At the r2SCAN+rVV10 level, the band of the skeletal bend at C bonded to Co, Ir and O (mixed with the skeletal bend at Co bonded to six C and three Ir; skeletal bend at Ir bonded to C, Co and 9 Ir; the 2nd highest in wavenumber of 3 such; one mode per cell) at the reacting site after the step CoCp(CO)2 → Co(C5H5)(CO)* + CO* on bare Ir(111) (1.0 nm² cell) (remark: such values missed their lab check in r2SCAN+rVV10; the product may have lower forms) shows a harmonic vibrational frequency of 455 cm^-1 and a harmonic wavenumber ν̃ of the deuterated analogue (D instead of H) of 454 cm^-1.
At the RPBE//r2SCAN+rVV10 level, the etch step *CoCl2 + *Cl → CoCl3(g) (the Co is an adatom, and takes Cl from the terrace) on Co(0001) with 7.1 Cl per nm² on its terrace (0.84 nm² cell) (remark: not checked against measurements) shows an energy barrier of 0.16 eV.
According to DFT (r2SCAN), an extra Ti atom in amorphous Al2O3 (charge +4, mean over cells' lowest sites) (remark: this method missed its lab check; a learned potential made the glass) has a nearest-neighbor distance of Ti of 1.79 Å.
At the DFT (r2SCAN) level, interstitial H in amorphous In-Mg-Zn oxide (In:Mg:Zn = 3:1:2) (charge +1, as a hydroxyl whose O is bonded to In at 2.20 Å, In at 2.23 Å, In at 2.54 Å, with the next O 1.92 Å from H) (remark: a learned potential made the glass; this method's wavenumbers just missed their lab check) shows a harmonic O–H bond-stretching wavenumber of 3304 cm^-1, a length of the O–H bond of 0.989 Å and a net Bader charge of H of 0.61 e.
At the RPBE//r2SCAN+rVV10 level, the reaction O-H* + Si2Cl6 + H2O → O-Si(SiCl3)Cl2* + HCl + H2O (first ligand exchange; SiCl3 = trichlorosilyl) on (101) face of α-cristobalite (SiO2) bearing 4.9 single silanols (≡Si–OH) per square nanometre (1.63 nm² cell) (remark: r2SCAN+rVV10 missed its lab check on barriers) shows a barrier height ΔE‡ referenced to the adsorbed reactant state of 0.67 eV, an ETS relative to the separated reactants of 0.82 eV, an activation barrier for the reverse reaction, starting from the adsorbed products of 1.11 eV and a largest energy rise from any state to any later state along the reaction coordinate, including product desorption of 0.82 eV.
At the r2SCAN+rVV10 level, a C atom (bonded to 2 H and C, and to Si of the surface) of intact adsorbed GaEt3 on bare (0001)-oriented β-Si3N4 surface (coverage 0.67 per nm²) (remark: the surface is metastable, as it has a lower form; partly dissociated, with a bond stretched by over 18%; at best metastable, as a reacted form is lower) shows a distance from C to its nearest bonded H neighbour of 1.10 Å, a longest C–H bond of 1.11 Å, an internuclear distance of the carbon-carbon bond of 1.53 Å, a C(adsorbate)-Si(surface) bond distance of 1.89 Å and a vertical position with respect to the top non-H surface atom prior to adsorption of 1.4 Å.
According to ωB97M-V//ωB97X-D3(BJ), bond cleavage in isolated MgCl(NiPr2)⁻ giving MgCl⁻ + NiPr2 (remark: not checked against measurements) has an energy change on dissociation at 0 K of 1.91 eV.
According to RPBE ΔSCF on r2SCAN+rVV10 geometries, a C atom (in C9H21O3Ti; bonded to H, O and 2 C; one of 3 alike) of the adsorbed product of the step Ti(OiPr)4 → Ti(OiPr)3* + OiPr* on bare TiN(100) (coverage 0.86 per nm²) (remark: not checked against measurements; not fully relaxed in its magnetic state; the product may have lower forms; the hole is probably overscreened in this small cell) has a core-level C 1s binding-energy shift (relative to C bonded to H, O and 2 C in gaseous Ti(OiPr)4, after adding the adsorbate-free surface's work function) of -1.35 eV.
According to HSE06 on r2SCAN geometries, an O atom (neighbours Ga at 1.84 Å (which has 4 O), Zn at 1.91 Å (4 O), Zn at 1.97 Å (5 O), In at 2.63 Å (4 O); H at 2.05 Å; 2.05 Å from the defect) at an O vacancy with one H 3.1 Å away (charge -1; as H on metal; the missing O was bonded to 1 In, 2 Ga and 1 Zn; the metals nearest to the vacant site are Zn at 1.6 Å, In at 2.0 Å, Ga at 2.3 Å, In at 3.2 Å and Ga at 3.4 Å) in amorphous InGaZnO4 of low density (5.24 g/cm³) (remark: such values missed their lab check; a learned potential made the glass; it may ionize in a larger cell; metals trap two of the electrons, and in HSE06 such forms are almost never as stable as charge +1; the sign means little, as η is near 1) has a ¹⁷O quadrupole coupling constant (C_Q) of 3.12 MHz and an electric-field-gradient (EFG) asymmetry η of 0.86.
At the PBEsol on HSE06 geometries level, a C–Ga defect pair (CO–GaAl) in sapphire (Al2O3) (charge -1, spin 1/2, about C1 symmetry, nucleus: O with 3 Al at 1.85 to 1.93 Å and 1 Ga at 1.94 Å, 3.01 Å from the atom with the most spin) shows an a_iso(¹⁷O) of -8.25 MHz, an A_dip(¹⁷O) (A∥ = A_iso + 2A_dip) of -2.83 MHz, a nuclear quadrupole coupling constant of ¹⁷O of 2.22 MHz and a site spin magnetisation (Voronoi-cell integration) of 0.017 electrons.
At the DFT (PBEsol) level, the band of the skeletal bend at Mo bonded to Cl, two O and S (one mode per cell) at the reacting site after the step S-H* + MoO2Cl2 → S-MoO2Cl* + HCl on Ge(100)-(2×1), with one SH and one H on each dimer, and every SH on the same side of the row (1.3 nm² cell) (remark: not checked against measurements; the product may have lower forms) shows an integrated IR absorption intensity per cell, polarised along the surface normal of 0.4 km/mol.
According to RPBE + defect scattering theory, the rearranged defect that started as Cl on the Ir site in Al3Ir in #194 (remark: not checked against measurements; the lattice has imaginary phonons in one or more functionals; may not be converged with the cell's size; a host atom left its site as it relaxed; may depend on the cell's size) has an orientationally averaged specific residual resistivity (dilute limit) of 133 μΩ cm per at.%.
At the DFT (r2SCAN) level, an In atom (bonded to 5 O; 3.63 Å from the defect) at interstitial H (charge -1; as a hydroxyl; nearest metals In at 2.6 Å, In at 3.0 Å, In at 3.0 Å, In at 3.3 Å and In at 3.3 Å) in In-Zn-O in the amorphous phase (In:Zn at. ratio 5:1) (remark: not checked against measurements; a learned potential made the glass; the structure isn't a minimum in HSE06; it may ionize in a larger cell; metals trap two of the electrons, and in HSE06 such forms are almost never as stable as charge +1; includes a lasting rearrangement of the glass; without the cell's charged background, about 0.2 eV higher per unit of positive charge; with the core hole its sign may differ) shows an In 1s binding energy shift in the initial-state approximation, relative to the In mean in the pristine film of -0.16 eV and an initial-state In 1s core-level binding energy shift relative to the same atom in the defect-free structure of 0.17 eV.
According to rev-vdW-DF2 with spin-orbit coupling, bilayer GaS (parallel, AbbA BccB stacking) (under a vertical pressure of 8 GPa, sites lettered from the bottom, anions in capitals) (remark: not checked against measurements) has a VBM with respect to the top-side vacuum level (at 0.17 of the way from Γ to M) of -5.742 eV, a contribution of layer 1 from the bottom to the valence band maximum of 50 %, a contribution of layer 2 from the bottom to the valence band maximum of 50 %, a CB edge position (M point) vs. top vacuum level of -4.129 eV, a CBM weight on layer 1 from the bottom of 47 % and a CBM weight on layer 2 from the bottom of 53 %.
According to LAK on r2SCAN geometries, a Zn atom (bonded to 4 O; 3.15 Å from the defect) at interstitial H (charge -1; as H on metal; nearest metals In at 1.8 Å, Zn at 2.6 Å, In at 3.1 Å, Zn at 3.1 Å and Zn at 3.1 Å) in amorphous In-Zn oxide (In:Zn = 1:1) (remark: such values missed their lab check; a learned potential made the glass; usually not the lowest form at this charge) has a C_Q (e²qQ/h) of ⁶⁷Zn of 22.6 MHz.
At the DFT (r2SCAN) level, GaAlAs2 in the P-4m2 structure with 12.5% Mg occupancy of the Al sublattice (1.4×10²¹ cm⁻³) (ordered alloy, periodic array of neutral dopants, at the undoped r2SCAN lattice, no spin-orbit coupling) (remark: not checked against measurements) shows a cell volume times rms matrix element of the dopant potential between valence states separated by 0.78 Å⁻¹ and lying 0.23 eV from the band edge of 66 eV Å³.
At the BEEF-vdW on rev-vdW-DF2 geometries level, an ordered monolayer of the thiol C12H26S (R-SH → RS* + ½ H2, R = dodecyl) on bare Cu(110) substrate (4.46 molecules per nm², 2 per cell) (remark: not checked against measurements; without the metal adatoms that real thiolates bind; a thicker slab binds a little more weakly) shows a per-molecule reaction energy ΔEr (from the uncoated surface and gaseous reactant, ΔEr < 0 favorable) of -1.72 eV.
According to r2SCAN+rVV10, an interstitial Ru atom (Ru_i) in zinc-blende CdTe (remark: this charge state isn't settled) has a Bader charge on Ru for defect charge state q = +2 of 0.32 e.
At the DD-r2SCAN level, substitutional Cr on the B site (CrB) in cubic BAs in #216 (net spin 3 μB at charge 0 and 4 μB at charge -1) shows an offset ΔQ of the potential energy curve minima for charge states 0 and -1 of 2.40 amu^½ Å and a largest single-atom relaxation between charge states 0 and -1 of 0.17 Å.
At the HISS level, Si_C near the nitrided SiO2/4H-SiC(11-20) interface (3.8 Å into the 4H-SiC from interface 2, at a site bonded to 4 Si, Fermi level at the VBM of 4H-SiC, against Si and graphite) (remark: one site in one model; not checked against measurements) shows a formation energy of the +2 charge state of 3.60 eV, a formation energy of the +1 charge state of 3.75 eV and a formation energy of the 0 charge state of 4.40 eV.
At the optB88-vdW//rev-vdW-DF2 level, CH3 adsorbed on ethylbenzene-precovered Ru(10-15) (1.8 PhEt/nm²) (1.69 nm² cell, PhEt: ethylbenzene) (remark: the same calculation in rev-vdW-DF2 missed its lab check on clean surfaces; the clean surface's cell may differ in width) shows an adsorption energy difference from the bare surface (positive if weaker) of 0.23 eV.
At the RPBE//r2SCAN+rVV10 level, the reaction PH3(g) + CH3* → PH2* + CH4(g) (exchange with a surface group; the molecule's H atom bonds to the surface group's C atom, and the rest of the molecule stays on the surface) at a surface Ga atom on otherwise clean GaSb(110) (a neighbouring Sb bears H, 1.58 nm² cell) (remark: not checked against measurements) shows a binding energy before reaction (negative if bound) of -0.20 eV, an energy of the separated products relative to the separated reactants of -0.69 eV, a reaction energy from separated reactants to adsorbed products, before desorption of -0.54 eV and an energy of desorption of the gaseous product of -0.15 eV.
According to PBEsol on r2SCAN geometries, substitutional Os on the N site (OsN) in Ti2AlN in #194 (remark: not checked against measurements) has a solution energy of Os relative to bulk Os and N2 of 8.93 eV.
At the r2SCAN+rVV10 level, polar orthorhombic (Pca21) HfO2 with La on 6.25% of the cation sites and compensating vacancies on 1.56% of the O sites (clamped to the polar phase's (001) plane at 0% biaxial strain, in its own lowest orientation, one quasi-random Hf30La2O63 cell) shows an average volume per cation of 33.78 Å³ and a mean in-plane stress (tensile positive) of 0.0 GPa.